Relaxed structures from a DFT study of interstitial N at the C core of the 90° Shockley partial in SiC (F-43m)

They can include metastable forms and reference structures, such as a clean host or a free molecule. Learned potentials proposed many of the starting structures, and made any amorphous part.

The defect in the perfect supercell (C288NSi288, charge -1), relaxed in r2SCAN:
577
Lattice="16.0065 -15.0911 0 16.0065 15.0911 0 0 0 12.3218" pbc="T T T"
C 16.005 -13.208 0
Si 17.784 -12.578 0
C 12.448 -10.691 0
C 17.784 -10.691 -0.001
Si 14.227 -10.063 -0.001
C 8.893 -8.173 0.001
C 14.226 -8.176 -0.001
Si 10.671 -7.546 0
C 10.67 -5.659 0
Si 7.116 -5.028 0.001
Si 12.448 -5.032 -0.001
C 28.441 -3.177 0.001
C 7.115 -3.142 0.001
C 12.449 -3.146 -0.001
Si 3.558 -2.513 0.002
Si 8.893 -2.514 0
C 3.558 -0.627 0.001
C 8.893 -0.629 0
C 14.229 -0.634 0
C 30.23 -0.637 0.001
Si 5.336 0.003 0.001
Si 10.672 -0.001 0.001
Si 16.007 -0.002 -0.001
C 5.338 1.889 0
C 10.673 1.883 0.002
C 16.008 1.883 0.003
Si 7.117 2.521 0
Si 12.454 2.507 0.004
Si 17.785 2.515 0.001
Si 28.454 2.512 0
C 7.12 4.407 -0.001
C 12.458 4.386 0.009
C 17.787 4.401 0.005
C 23.119 4.406 0
Si 8.9 5.044 -0.001
Si 14.232 5.025 0.011
Si 19.564 5.032 0.003
Si 24.898 5.032 0
C 14.239 6.909 0.016
C 19.567 6.918 0.005
Si 16.013 7.545 0.011
Si 21.343 7.548 0.003
C 16.024 9.431 0.011
C 21.346 9.434 0.003
Si 17.794 10.06 0.006
C 17.789 11.947 0.004
Si 14.216 12.562 0.003
Si 16.002 15.085 0.001
Si 10.749 7.431 0.084
Si 12.578 10.017 0.091
C 11 9.19 0.361
Si 15.115 -12.579 1.54
C 15.117 -10.691 1.54
C 20.455 -10.689 1.539
Si 11.559 -10.062 1.54
Si 16.895 -10.062 1.539
C 11.559 -8.175 1.54
C 16.894 -8.176 1.538
C 22.237 -8.174 1.535
Si 8.004 -7.544 1.541
Si 13.338 -7.547 1.539
Si 18.675 -7.545 1.536
C 8.004 -5.657 1.541
C 13.336 -5.661 1.539
C 18.669 -5.66 1.534
C 24 -5.67 1.546
Si 9.782 -5.03 1.54
Si 15.114 -5.033 1.537
Si 20.453 -5.031 1.529
Si 25.804 -5.035 1.518
C 4.449 -3.142 1.543
C 9.781 -3.144 1.54
C 15.115 -3.147 1.537
C 20.451 -3.143 1.53
Si 6.226 -2.512 1.541
Si 11.56 -2.516 1.539
Si 16.894 -2.517 1.535
Si 22.238 -2.52 1.526
Si 27.56 -2.533 1.545
C 0.89 -0.629 1.542
C 6.226 -0.627 1.541
C 11.56 -0.632 1.541
C 16.894 -0.631 1.538
C 22.229 -0.629 1.531
C 27.568 -0.633 1.537
Si 2.667 0.001 1.541
Si 8.004 0.002 1.541
Si 13.34 -0.005 1.541
Si 18.673 0 1.535
Si 24.009 0.001 1.531
Si 29.341 -0.006 1.54
C 2.668 1.887 1.54
C 8.005 1.886 1.541
C 13.342 1.877 1.546
C 18.674 1.887 1.54
C 24.006 1.891 1.536
C 29.345 1.884 1.54
Si 4.447 2.518 1.54
Si 9.784 2.515 1.542
Si 15.119 2.511 1.545
Si 20.452 2.517 1.537
Si 25.786 2.514 1.538
C 9.79 4.397 1.544
C 20.453 4.404 1.542
C 25.787 4.403 1.54
Si 6.229 5.036 1.539
Si 16.898 5.03 1.548
Si 22.231 5.034 1.54
C 22.232 6.92 1.542
Si 18.678 7.547 1.547
Si 8.02 7.558 1.541
C 18.684 9.433 1.548
Si 20.458 10.063 1.544
C 15.125 11.942 1.546
Si 16.897 12.575 1.544
C 25.794 -3.122 1.555
C 15.122 4.396 1.551
Si 11.588 4.985 1.579
C 11.621 6.827 1.618
C 16.903 6.915 1.552
Si 13.371 7.523 1.579
C 13.446 9.405 1.623
Si 15.171 10.051 1.581
C 16.006 -13.206 3.081
Si 17.785 -12.576 3.08
C 12.448 -10.691 3.08
C 17.785 -10.69 3.079
Si 14.227 -10.063 3.079
Si 19.565 -10.059 3.078
C 8.892 -8.173 3.081
C 14.226 -8.176 3.079
C 19.564 -8.174 3.076
Si 10.67 -7.546 3.08
Si 16.005 -7.547 3.077
Si 21.347 -7.542 3.072
C 10.67 -5.66 3.08
C 16.002 -5.661 3.076
C 21.334 -5.657 3.073
Si 7.116 -5.028 3.082
Si 12.447 -5.032 3.079
Si 17.781 -5.032 3.072
Si 23.123 -5.036 3.069
C 28.462 -3.153 3.086
C 7.115 -3.142 3.082
C 12.448 -3.146 3.079
C 17.781 -3.145 3.073
C 23.12 -3.143 3.07
Si 3.56 -2.513 3.084
Si 8.893 -2.514 3.081
Si 14.227 -2.518 3.078
Si 19.561 -2.515 3.068
Si 24.904 -2.511 3.074
C 3.559 -0.627 3.082
C 8.893 -0.629 3.081
C 14.228 -0.634 3.081
C 19.56 -0.628 3.073
C 24.892 -0.619 3.076
C 30.235 -0.633 3.082
Si 5.337 0.003 3.081
Si 10.672 -0.002 3.082
Si 16.006 -0.002 3.079
Si 21.34 0.001 3.07
Si 26.675 -0.005 3.074
C 5.337 1.888 3.08
C 10.674 1.881 3.084
C 16.008 1.883 3.084
C 21.34 1.89 3.075
C 26.676 1.886 3.078
Si 7.117 2.52 3.081
Si 12.459 2.496 3.096
Si 17.785 2.515 3.081
Si 23.118 2.519 3.075
Si 28.454 2.512 3.079
C 7.118 4.404 3.08
C 12.469 4.364 3.113
C 17.788 4.401 3.086
C 23.119 4.407 3.079
Si 8.901 5.035 3.082
Si 14.239 5.017 3.101
Si 19.564 5.033 3.083
Si 24.898 5.032 3.079
C 8.903 6.916 3.083
C 14.254 6.898 3.116
C 19.568 6.919 3.086
Si 16.023 7.541 3.102
Si 21.344 7.55 3.083
Si 10.686 7.552 3.102
C 10.669 9.436 3.149
C 16.05 9.427 3.115
C 21.347 9.435 3.084
Si 12.451 10.045 3.106
Si 17.807 10.06 3.099
C 17.792 11.948 3.086
Si 14.227 12.567 3.084
Si 16.004 15.088 3.082
Si 15.115 -12.579 4.62
C 15.116 -10.692 4.62
C 20.454 -10.688 4.619
Si 11.559 -10.062 4.62
Si 16.895 -10.062 4.619
C 11.559 -8.175 4.62
C 16.893 -8.176 4.618
C 22.233 -8.172 4.617
Si 8.004 -7.543 4.621
Si 13.337 -7.548 4.619
Si 18.673 -7.545 4.615
C 8.005 -5.657 4.622
C 13.334 -5.661 4.618
C 18.664 -5.659 4.612
C 24.004 -5.655 4.617
Si 9.782 -5.03 4.621
Si 15.111 -5.033 4.615
Si 20.445 -5.029 4.606
Si 25.79 -5.03 4.64
C 4.45 -3.142 4.624
C 9.782 -3.144 4.621
C 15.113 -3.148 4.617
C 20.444 -3.141 4.608
C 25.782 -3.139 4.619
Si 6.227 -2.512 4.622
Si 11.56 -2.517 4.62
Si 16.891 -2.517 4.613
Si 22.226 -2.512 4.601
Si 27.563 -2.523 4.618
C 0.89 -0.63 4.623
C 6.226 -0.627 4.622
C 11.561 -0.632 4.622
C 16.893 -0.631 4.617
C 22.224 -0.623 4.609
C 27.564 -0.631 4.618
Si 2.667 0 4.622
Si 8.005 0.003 4.622
Si 13.342 -0.009 4.625
Si 18.671 0.001 4.613
Si 24.003 0.008 4.608
Si 29.342 -0.005 4.62
C 2.668 1.887 4.621
C 8.005 1.888 4.622
C 13.346 1.871 4.633
C 18.673 1.887 4.619
C 24.004 1.896 4.615
C 29.344 1.884 4.62
Si 4.447 2.518 4.62
Si 9.785 2.516 4.623
Si 15.122 2.508 4.629
Si 20.45 2.519 4.615
Si 25.785 2.516 4.617
C 9.787 4.4 4.625
C 15.128 4.391 4.638
C 20.453 4.405 4.621
C 25.787 4.404 4.619
Si 6.228 5.035 4.619
Si 11.569 5.025 4.636
Si 16.902 5.027 4.631
Si 22.23 5.037 4.618
C 11.571 6.908 4.646
C 16.91 6.912 4.639
C 22.233 6.922 4.622
Si 13.348 7.54 4.644
Si 18.683 7.546 4.631
Si 8.01 7.552 4.616
C 13.352 9.425 4.649
C 18.692 9.432 4.636
Si 15.126 10.055 4.638
Si 20.462 10.063 4.628
C 15.121 11.943 4.628
Si 16.897 12.573 4.625
C 21.326 -5.655 6.146
Si 17.77 -5.031 6.148
Si 23.108 -5.024 6.138
C 23.106 -3.135 6.142
Si 19.552 -2.511 6.145
Si 24.887 -2.505 6.139
C 24.888 -0.615 6.147
Si 21.333 0.009 6.146
C 16.006 -13.207 6.161
Si 17.784 -12.577 6.161
C 12.448 -10.691 6.16
C 17.784 -10.691 6.16
Si 14.226 -10.063 6.16
Si 19.564 -10.059 6.159
C 8.893 -8.171 6.161
C 14.225 -8.177 6.159
C 19.56 -8.174 6.156
Si 10.671 -7.545 6.16
Si 16.003 -7.548 6.157
Si 21.34 -7.541 6.153
C 10.67 -5.659 6.161
C 15.995 -5.662 6.154
Si 7.118 -5.028 6.164
Si 12.448 -5.032 6.159
C 7.116 -3.142 6.163
C 12.449 -3.147 6.16
C 17.774 -3.144 6.151
C 28.454 -3.147 6.165
Si 3.558 -2.514 6.164
Si 8.894 -2.513 6.162
Si 14.228 -2.52 6.16
C 3.558 -0.628 6.162
C 8.894 -0.628 6.162
C 14.23 -0.637 6.163
C 19.555 -0.625 6.151
C 30.233 -0.632 6.162
Si 5.336 0.003 6.162
Si 10.673 0 6.162
Si 16.008 -0.005 6.161
Si 26.671 0 6.155
C 5.337 1.888 6.161
C 10.674 1.885 6.164
C 16.011 1.88 6.166
C 21.337 1.895 6.153
C 26.674 1.889 6.158
Si 7.116 2.519 6.161
Si 12.454 2.511 6.169
Si 17.787 2.513 6.163
Si 23.114 2.53 6.15
Si 28.453 2.513 6.16
C 7.116 4.404 6.161
C 12.456 4.396 6.176
C 17.791 4.398 6.169
C 23.117 4.414 6.157
Si 8.897 5.035 6.163
Si 14.234 5.027 6.175
Si 19.567 5.031 6.165
Si 24.898 5.034 6.159
C 8.894 6.92 6.162
C 14.236 6.911 6.183
C 19.571 6.917 6.169
Si 10.676 7.548 6.178
Si 16.012 7.543 6.176
Si 21.346 7.549 6.165
C 10.669 9.434 6.18
C 16.015 9.429 6.179
C 21.35 9.435 6.167
Si 12.449 10.055 6.179
Si 17.79 10.059 6.171
C 17.788 11.946 6.166
Si 14.225 12.57 6.165
Si 16.004 15.088 6.162
Si 15.115 -12.579 7.701
C 15.115 -10.692 7.7
C 20.452 -10.688 7.7
Si 11.559 -10.061 7.7
Si 16.894 -10.063 7.7
C 11.559 -8.174 7.701
C 16.89 -8.177 7.698
C 22.227 -8.17 7.696
Si 8.005 -7.543 7.702
Si 13.337 -7.548 7.7
Si 18.667 -7.546 7.695
Si 24.007 -7.536 7.696
C 8.006 -5.657 7.703
C 13.335 -5.661 7.7
C 18.646 -5.66 7.684
C 23.987 -5.648 7.674
Si 9.783 -5.029 7.702
Si 15.113 -5.034 7.698
Si 20.416 -5.026 7.672
Si 25.772 -5.02 7.679
C 4.449 -3.142 7.704
C 9.783 -3.144 7.702
C 15.115 -3.149 7.699
C 20.431 -3.138 7.681
C 25.769 -3.126 7.675
Si 6.226 -2.513 7.703
Si 11.561 -2.516 7.701
Si 16.893 -2.518 7.696
Si 22.207 -2.499 7.671
Si 27.555 -2.516 7.698
C 0.888 -0.63 7.703
C 6.226 -0.627 7.702
C 11.562 -0.631 7.702
C 16.895 -0.632 7.7
C 22.217 -0.612 7.682
C 27.56 -0.627 7.698
Si 2.666 0 7.702
Si 8.004 0.003 7.702
Si 13.341 -0.005 7.702
Si 18.673 -0.001 7.697
Si 23.992 0.034 7.673
Si 29.34 -0.004 7.702
C 2.667 1.886 7.701
C 8.005 1.888 7.702
C 13.344 1.878 7.705
C 18.675 1.886 7.702
C 23.999 1.913 7.686
C 29.343 1.885 7.701
Si 4.446 2.517 7.701
Si 9.785 2.518 7.704
Si 15.121 2.511 7.706
Si 20.453 2.517 7.699
Si 25.784 2.52 7.697
C 9.784 4.403 7.705
C 15.124 4.395 7.711
C 20.455 4.404 7.704
C 25.787 4.407 7.699
Si 6.226 5.036 7.7
Si 11.565 5.033 7.714
Si 16.901 5.028 7.709
Si 22.232 5.035 7.701
C 11.561 6.92 7.725
C 16.904 6.913 7.713
C 22.234 6.921 7.704
Si 13.34 7.545 7.721
Si 18.679 7.545 7.708
C 13.336 9.43 7.727
C 18.683 9.432 7.708
Si 15.116 10.056 7.716
Si 20.458 10.062 7.705
C 15.116 11.944 7.708
Si 16.894 12.573 7.706
C 16.005 -13.207 9.242
Si 17.783 -12.578 9.241
C 12.448 -10.689 9.241
C 17.783 -10.692 9.24
Si 14.227 -10.063 9.241
Si 19.562 -10.06 9.24
C 8.893 -8.172 9.242
C 14.226 -8.177 9.24
C 19.555 -8.176 9.236
Si 10.671 -7.545 9.242
Si 16.004 -7.548 9.239
Si 21.332 -7.54 9.234
C 10.671 -5.659 9.242
C 15.999 -5.662 9.238
C 21.276 -5.655 9.2
Si 7.117 -5.028 9.243
Si 12.449 -5.032 9.241
Si 17.777 -5.032 9.234
Si 23.029 -5.014 9.169
C 7.116 -3.142 9.243
C 12.449 -3.146 9.241
C 17.779 -3.146 9.236
C 23.084 -3.12 9.198
C 28.448 -3.144 9.241
Si 3.557 -2.514 9.244
Si 8.893 -2.514 9.242
Si 14.228 -2.519 9.24
Si 19.559 -2.515 9.232
Si 24.849 -2.432 9.168
C 3.557 -0.628 9.243
C 8.893 -0.628 9.242
C 14.229 -0.634 9.242
C 19.56 -0.628 9.236
C 24.871 -0.566 9.2
C 30.231 -0.632 9.243
Si 5.336 0.003 9.242
Si 10.672 0 9.242
Si 16.008 -0.003 9.241
Si 21.339 0.004 9.233
Si 26.667 0.006 9.235
C 5.336 1.888 9.241
C 10.674 1.885 9.243
C 16.009 1.882 9.245
C 21.34 1.891 9.238
C 26.675 1.893 9.238
Si 7.115 2.52 9.242
Si 12.454 2.509 9.244
Si 17.787 2.514 9.243
Si 23.117 2.523 9.237
Si 28.453 2.514 9.241
C 7.115 4.405 9.241
C 12.458 4.389 9.246
C 17.789 4.4 9.247
C 23.119 4.409 9.241
Si 8.895 5.037 9.244
Si 19.566 5.031 9.245
Si 24.899 5.033 9.241
C 8.889 6.923 9.238
C 19.569 6.917 9.247
Si 21.345 7.548 9.245
C 10.647 9.447 9.23
C 16.02 9.428 9.249
C 21.347 9.434 9.245
Si 17.791 10.059 9.247
C 17.787 11.947 9.245
Si 14.22 12.57 9.247
Si 16.002 15.087 9.243
Si 14.233 5.027 9.251
C 14.236 6.911 9.256
Si 16.011 7.543 9.252
Si 10.662 7.554 9.268
Si 12.436 10.065 9.27
Si 25.571 -4.875 10.539
C 23.871 -5.639 10.665
C 25.715 -3.014 10.661
Si 15.114 -12.58 10.782
C 15.116 -10.692 10.781
C 20.453 -10.688 10.78
Si 11.56 -10.062 10.781
Si 16.894 -10.063 10.781
C 11.559 -8.174 10.782
C 16.892 -8.177 10.779
C 22.23 -8.168 10.777
Si 8.004 -7.544 10.783
Si 13.338 -7.547 10.781
Si 18.672 -7.546 10.779
Si 24.012 -7.515 10.766
C 8.005 -5.657 10.783
C 13.336 -5.661 10.78
C 18.663 -5.66 10.775
Si 9.782 -5.03 10.782
Si 15.115 -5.033 10.779
Si 20.442 -5.031 10.77
C 4.449 -3.142 10.784
C 9.782 -3.144 10.782
C 15.116 -3.147 10.78
C 20.447 -3.143 10.771
Si 6.226 -2.513 10.783
Si 11.56 -2.516 10.781
Si 16.895 -2.518 10.778
Si 22.23 -2.515 10.766
Si 27.534 -2.532 10.77
C 0.889 -0.63 10.783
C 6.226 -0.627 10.782
C 11.561 -0.631 10.782
C 16.895 -0.631 10.78
C 22.227 -0.624 10.772
C 27.559 -0.632 10.779
Si 2.666 0 10.783
Si 8.004 0.003 10.782
Si 13.341 -0.004 10.782
Si 18.674 -0.001 10.778
Si 24.005 0.01 10.772
Si 29.336 -0.008 10.783
C 2.668 1.886 10.782
C 8.005 1.888 10.782
C 13.343 1.878 10.784
C 18.675 1.886 10.782
C 24.005 1.897 10.777
C 29.343 1.883 10.781
Si 4.447 2.518 10.781
Si 9.784 2.517 10.784
Si 15.12 2.512 10.785
Si 20.453 2.516 10.78
Si 25.786 2.517 10.78
C 9.785 4.4 10.783
C 15.122 4.396 10.79
C 20.454 4.403 10.784
C 25.787 4.405 10.781
Si 6.227 5.04 10.781
Si 11.569 5.018 10.784
Si 16.898 5.029 10.788
Si 22.231 5.034 10.783
C 11.571 6.893 10.789
C 16.902 6.915 10.791
C 22.233 6.92 10.784
Si 13.343 7.542 10.799
Si 18.678 7.546 10.787
C 13.361 9.429 10.793
C 18.683 9.432 10.787
Si 15.129 10.057 10.787
Si 20.457 10.063 10.785
C 15.118 11.944 10.786
Si 16.894 12.574 10.786
N 25.99 -5.122 12.077
Si 19.564 -10.059 12.32
C 19.562 -8.174 12.318
Si 16.005 -7.548 12.32
Si 21.345 -7.541 12.318
C 16.002 -5.662 12.319
C 21.335 -5.657 12.311
Si 17.781 -5.032 12.317
Si 23.131 -5.035 12.298
C 17.782 -3.145 12.317
C 23.123 -3.146 12.305
Si 14.228 -2.518 12.32
Si 19.564 -2.517 12.314
Si 24.907 -2.523 12.3
C 19.562 -0.629 12.317
C 24.893 -0.622 12.313
Si 21.342 0 12.315
Si 26.673 -0.005 12.32
C 21.341 1.889 12.319
C 26.676 1.887 12.32
Si 23.119 2.519 12.319
C 8.914 6.937 12.317
